| Formula | Space group | System | Theory | Remark | Largest shift of a host atom [Å] |
|---|---|---|---|---|---|
| AlB2-type ThSi2 | - | neutral native silicon interstitial, 24-atom cell | r2SCAN | - | 0.549 |
| Be2CdZn2Se5 | No. 160 | neutral native selenium interstitial, 40-atom cell | r2SCAN | - | 1.015 |
| LaNi3GaB | No. 162 | neutral boron on the nickel site, 36-atom cell | r2SCAN | - | 0.114 |
| MnPd6Al | No. 123 | neutral carbon interstitial, 32-atom cell | r2SCAN | - | 0.100 |
| Zr5TiZn4 | No. 123 | neutral titanium vacancy, 40-atom cell | r2SCAN | - | 0.203 |
| Rh2Pt9Au | No. 123 | neutral nitrogen interstitial, 24-atom cell | r2SCAN | - | 0.232 |
| Ba2AuP | No. 166 | neutral native barium interstitial, 28-atom cell | r2SCAN | - | 2.432 |
| La6CO5 | No. 12 | neutral hydrogen interstitial, 36-atom cell | r2SCAN | - | 0.173 |
| Sc4Ga2CN | No. 164 | neutral hydrogen interstitial, 32-atom cell | r2SCAN | - | 0.620 |
| Sn3Si4C3 | No. 1 | neutral oxygen interstitial, 30-atom cell | r2SCAN | - | 0.450 |
| RbO4Br | No. 62 | neutral hydrogen interstitial, 48-atom cell | HSE06 | - | 0.681 |
| Y8As3Te4Se | No. 166 | neutral native yttrium interstitial, 32-atom cell | r2SCAN | - | 0.422 |
| In2Ga4N5As | No. 143 | neutral native gallium interstitial, 36-atom cell | r2SCAN | - | 0.728 |
| Hf3ZrC2Te2 | No. 156 | neutral nitrogen interstitial, 32-atom cell | r2SCAN | - | 0.167 |
| Sr2Zn2Sb2O | No. 194 | neutral lithium interstitial, 42-atom cell | r2SCAN | - | 0.552 |
| Ti2Ge | No. 129 | neutral native titanium interstitial, 24-atom cell | r2SCAN | - | 0.391 |
| Hf3Zr3IrSb2 | No. 157 | neutral hafnium vacancy, 27-atom cell | r2SCAN | - | 0.224 |
| CaBi2O6 | No. 162 | neutral oxygen vacancy, 27-atom cell | r2SCAN | - | 0.433 |
| Sn3Ge5Se3Te5 | No. 6 | neutral native tin interstitial, 32-atom cell | PBEsol | - | 2.386 |
| Y2PdGa7 | P-4m2 | neutral Ga-on-Y antisite, 30-atom cell | r2SCAN | doubtful: the cell's symmetry or starting geometry may have kept it from a lower structure | 0.125 |
| Ba6PdAu2Ag | No. 146 | neutral native palladium interstitial, 30-atom cell | r2SCAN | - | 0.380 |
| Co5NiSe8 | No. 119 | neutral native nickel interstitial, 28-atom cell | r2SCAN | - | 0.200 |
| Zr6CoCl15 | No. 229 | neutral copper interstitial, 44-atom cell | r2SCAN | - | 0.072 |
| Zr3Mo3N4 | R32 | neutral H interstitial, 40-atom cell | r2SCAN | - | 0.033 |